Calculated properties

In4P2AsSb in R3m, -0.8% biaxial strain in the (0001) plane
functional: GFN1-xTB (tight binding)
E_strained − E_unstrained: 1.066 meV/atom
average in-plane stress (σ_xx + σ_yy)/2 (tensile > 0): -0.730 GPa

orthorhombic tridymite (silicon(IV) oxide) in C222_1, +2% biaxial strain in the (001) plane
functional: PBE
E_strained − E_unstrained: 2.567 meV/atom
average in-plane stress (σ_xx + σ_yy)/2 (tensile > 0): 1.275 GPa

cubic caesium lead bromide, +3.6% shear strain between [110] and [001]
functional: PBEsol
E_strained − E_unstrained: 0.664 meV/atom
τ: 0.147 GPa

FeMnGe in P6_3/mmc, +4.5% shear strain between [1-100] and [0001]
functional: PET-OMat-S (machine-learned potential)
E_strained − E_unstrained: -10.66 meV/atom
τ: 1.672 GPa

MoSe2 (molybdenum(IV) selenide), isolated sheet, +0.5% uniaxial strain in its plane, at right angles to a shortest lattice vector
functional: PBE
E_strained − E_unstrained: 0.253 meV/atom
uniaxial stress as force per unit width (positive for tension): 0.501 N/m

hexagonal close-packed nickel, +1.5% biaxial strain in the (0001) plane
functional: EAM (force field)
E_strained − E_unstrained: 5.609 meV/atom
average in-plane stress (σ_xx + σ_yy)/2 (tensile > 0): 5.278 GPa

W4Mo2Ir3Ag3 in Pm, -3% biaxial strain in the (001) plane
functional: PET-OMAD-S (machine-learned potential)
E_strained − E_unstrained: 37.86 meV/atom
average in-plane stress (σ_xx + σ_yy)/2 (tensile > 0): -12.65 GPa

Al2In2As2SbP in Pm, -1% biaxial strain in the (100) plane
functional: PBE
E_strained − E_unstrained: 1.465 meV/atom
average in-plane stress (σ_xx + σ_yy)/2 (tensile > 0): -0.864 GPa

Zn3Mg2O5 in Imm2, -4.5% uniaxial strain along [100]
functional: PBEsol
E_strained − E_unstrained: 9.754 meV/atom
tension-positive uniaxial stress: -5.867 GPa

In2NP in P3m1, +4.5% shear strain between [1-100] and [0001]
functional: PET-MAD-S 1.6 (machine-learned potential)
E_strained − E_unstrained: 3.321 meV/atom
τ: 1.219 GPa

AlGa3O6 in Cm, -0.8% biaxial strain in the (001) plane
functional: PET-OMat-S (machine-learned potential)
E_strained − E_unstrained: 1.455 meV/atom
average in-plane stress (σ_xx + σ_yy)/2 (tensile > 0): -2.736 GPa

MnPtCo6 in P4/mmm, +3.38% shear strain between [001] and [100]
functional: PET-OMat-S (machine-learned potential)
remark: not the ground state
E_strained − E_unstrained: 4.960 meV/atom
τ: 3.987 GPa

Bi2ZnBa2 in Ibam, -3% biaxial strain in the (010) plane
functional: MACE-MPA-0 (machine-learned potential)
E_strained − E_unstrained: 15.01 meV/atom
average in-plane stress (σ_xx + σ_yy)/2 (tensile > 0): -2.207 GPa

corundum-type divanadium trioxide, -1.5% uniaxial strain along [0001]
functional: PET-OMat-S (machine-learned potential)
remark: doubtful: it relaxed to a cell whose proportions differ from the given one's by over 8%
E_strained − E_unstrained: 1.489 meV/atom
tension-positive uniaxial stress: -2.835 GPa

NbTaN2 in Imm2, -2% biaxial strain in the (100) plane
functional: PET-OMAD-S (machine-learned potential)
E_strained − E_unstrained: 18.41 meV/atom
average in-plane stress (σ_xx + σ_yy)/2 (tensile > 0): -14.70 GPa

Al5V in R-3c, +1% biaxial strain in the (0001) plane
functional: PET-MAD-S 1.6 (machine-learned potential)
E_strained − E_unstrained: 1.757 meV/atom
average in-plane stress (σ_xx + σ_yy)/2 (tensile > 0): 1.832 GPa

C3Si in P-4m2, +2% biaxial strain in the (001) plane
functional: Tersoff (force field)
E_strained − E_unstrained: 75.99 meV/atom
average in-plane stress (σ_xx + σ_yy)/2 (tensile > 0): 44.45 GPa

SnSi3O8 in C2/m, +2% uniaxial strain along [010]
functional: rigid-ion Morse (force field)
E_strained − E_unstrained: 3.712 meV/atom
tension-positive uniaxial stress: 6.290 GPa

In4Te3S in Cmmm, +0.8% biaxial strain in the (001) plane
functional: PBE
E_strained − E_unstrained: 0.607 meV/atom
average in-plane stress (σ_xx + σ_yy)/2 (tensile > 0): 0.400 GPa

Cs2ZrF4Br2 in P4/mmm, +2% uniaxial strain along [001], other dimensions held
functional: PBE
E_strained − E_unstrained: 0.472 meV/atom
tension-positive uniaxial stress: 0.268 GPa

Pb3O4 in P42/mbc, +2% uniaxial strain along [100], other dimensions held
functional: PET-OMAD-S (machine-learned potential)
E_strained − E_unstrained: 0.852 meV/atom
tension-positive uniaxial stress: 0.718 GPa

Si2GeC in P6_3mc, +4.5% biaxial strain in the (0001) plane
functional: r²SCAN+SOC
remark: doubtful: it includes the strain energy of another functional's geometry
E_strained − E_unstrained: 52.01 meV/atom

LaPb2NbO6 in Amm2, -1.5% biaxial strain in the (001) plane
functional: PBE
E_strained − E_unstrained: 3.265 meV/atom
average in-plane stress (σ_xx + σ_yy)/2 (tensile > 0): -1.793 GPa

Zn5Mg3O8 in Cm, -1.5% biaxial strain in the (100) plane
functional: PET-MAD-S 1.6+D3(BJ) (machine-learned potential)
E_strained − E_unstrained: 3.498 meV/atom
average in-plane stress (σ_xx + σ_yy)/2 (tensile > 0): -3.274 GPa

ScGaO3 in R-3, +1.5% uniaxial strain along [11-20]
functional: PET-OMat-S (machine-learned potential)
E_strained − E_unstrained: 1.586 meV/atom
tension-positive uniaxial stress: 3.146 GPa

CrSBr, sheet, +2.4% uniaxial strain in its plane, at right angles to a shortest lattice vector
functional: PET-OMat-S (machine-learned potential)
E_strained − E_unstrained: 4.590 meV/atom
uniaxial stress as force per unit width (positive for tension): 2.083 N/m

Ge5Si11 in Pm, -2% biaxial strain in the (010) plane
functional: r2SCAN
E_strained − E_unstrained: 11.46 meV/atom
average in-plane stress (σ_xx + σ_yy)/2 (tensile > 0): -4.457 GPa

AuHO2, isolated sheet, +0.75% uniaxial strain along a shortest lattice vector
functional: PBE
E_strained − E_unstrained: 0.503 meV/atom
uniaxial stress as force per unit width (positive for tension): 0.624 N/m

BiCoS3 in P4mm, -1% uniaxial strain along [001]
functional: LDA
remark: doubtful
E_strained − E_unstrained: 0.410 meV/atom

Zn2SeTe in P3m1, +1.5% shear strain between [1-100] and [0001]
functional: MACE-MPA-0 (machine-learned potential)
E_strained − E_unstrained: 0.341 meV/atom
τ: 0.271 GPa

SnGeSi2O8 in P2/m, +3% uniaxial strain along [010], other dimensions held
functional: rigid-ion Morse (force field)
E_strained − E_unstrained: 11.64 meV/atom
tension-positive uniaxial stress: 12.60 GPa

CoFe2Mn in P2/m, +1% biaxial strain in the (001) plane
functional: MEAM (force field)
E_strained − E_unstrained: 2.183 meV/atom
average in-plane stress (σ_xx + σ_yy)/2 (tensile > 0): 2.972 GPa